Simulation summary

## Ba1 F6 Th1 (space group P-6m2, No. 187)
HSE06 results
calculated direct gap Eg^dir: 7.70 eV
calculated SOC-corrected band gap: 7.52 eV
ρ: 6.63 g cm⁻³
energy relative to the most stable decomposition products: 111 meV per atom
experiment: Ba1 F6 Th1 (phase not stated): density = 6.7 g/cm³

## Ba2 La1 O6 Pu1 (space group Fm-3m, No. 225)
HSE06 results
calculated direct gap Eg^dir: 3.30 eV

## Mn2 O6 Ti1 V1 (space group P1, No. 1)
r2SCAN+U results
calculated direct gap Eg^dir: 1.44 eV

## Ba1 Se4 Y2 (space group Pm, No. 6)
HSEsol results
calculated direct gap Eg^dir: 2.30 eV
ρ: 4.68 g cm⁻³
energy relative to the most stable decomposition products: 62 meV per atom
experiment: Ba1 Se4 Y2 (CaFe2O4 type, Pnma): density = 5.17 g/cm³ (X-ray)

## Cs1 O2 Tl1 (space group C2/c, No. 15)
HSE06+D3 results
calculated direct gap Eg^dir: 2.28 eV
ρ: 7.22 g cm⁻³
energy relative to the most stable decomposition products: -15 meV per atom

## tetragonal YOCl (space group P4/nmm)
HSE06 results
calculated direct gap Eg^dir: 6.45 eV

## MgP4 (magnesium tetraphosphide) (space group C2/c, No. 15)
HSE06 results
calculated direct gap Eg^dir: 1.77 eV

## Au2 Ca1 F8 (space group I4/m, No. 87)
HSE06 results
calculated direct gap Eg^dir: 3.93 eV

## Li2 Mg1 S2 (space group Pna2_1, No. 33)
r2SCAN results
calculated direct gap Eg^dir: 4.10 eV

## ordered Se3BrCl (space group P-1, No. 2)
r2SCAN+rVV10 results
calculated direct gap Eg^dir: 1.22 eV

## LiGaO2 (lithium metagallate) (space group I-42d, No. 122)
r2SCAN results
calculated direct gap Eg^dir: 3.96 eV
experiment: LiGaO2 (orthorhombic, Pna21): band gap = 5.6 eV

## Al1 C2 K1 O6 (space group C2/c, No. 15)
HSE06 results
calculated direct gap Eg^dir: 7.12 eV

## LiSrYF6 (space group P3)
HSE06 results
calculated direct gap Eg^dir: 10.02 eV

## Cs2 I3 Rb1 (space group P6_3/mcm, No. 193)
HSEsol results
calculated direct gap Eg^dir: 4.79 eV
ρ: 3.79 g cm⁻³

## Cs3 F6 Ni1 (space group C2/m, No. 12)
r2SCAN+U results
calculated direct gap Eg^dir: 1.17 eV

## Na3MgNbO5 (space group P-1)
HSE06 results
calculated direct gap Eg^dir: 5.53 eV

## LiCaN (space group R-3m)
r2SCAN results
calculated direct gap Eg^dir: 2.09 eV

## Au1 Cs1 Te1 (space group Pmma, No. 51)
HSEsol results
calculated direct gap Eg^dir: 1.66 eV
ρ: 6.45 g cm⁻³
energy relative to the most stable decomposition products: -50 meV per atom

## Ba2 Br3 I3 Sr1 (space group P-6, No. 174)
HSE06 results
calculated direct gap Eg^dir: 4.51 eV

## Cu2ZnSiSe4 (copper zinc silicon selenide) (space group Pmn2_1, No. 31)
HSEsol results
calculated direct gap Eg^dir: 1.71 eV
ρ: 5.36 g cm⁻³
energy relative to the most stable decomposition products: -16 meV per atom
experiment: smallest direct gap = 2.35 eV (wurtz-stannite, 300 K), density = 5.25 g/cm³ (orthorhombic wurtz-stannite, calculated from X-ray cell)

## SrCO3 (space group P212121)
HSE06 results
calculated direct gap Eg^dir: 6.86 eV

## ordered Cs1.5Li0.5AgBi (space group C2/m, No. 12)
HSE06 results
calculated direct gap Eg^dir: 1.78 eV

## Cl9 K2 Nb3 (space group C2/m, No. 12)
HSEsol results
calculated direct gap Eg^dir: 1.66 eV
ρ: 3.12 g cm⁻³
energy relative to the most stable decomposition products: -42 meV per atom

## H7 La1 Mg2 (space group P4_12_12, No. 92)
HSE06 results
calculated direct gap Eg^dir: 3.75 eV